Computed values

Crystal  Case  Functional  Remark  Segregation energy E_seg relative to the slab center (negative = favorable) [eV per N]
free-standing TiO2(110) thin film (rutile, P42/mnm, 6 cation layers)  2×1 cell, bare, doped with 1 N for O and 1 F for O per 38 Å² cell, dopants in the second cation layer  one-shot HSE06 on r2SCAN+rVV10 orbitals and geometries  the same calculation in r2SCAN+rVV10 missed its lab check  0.056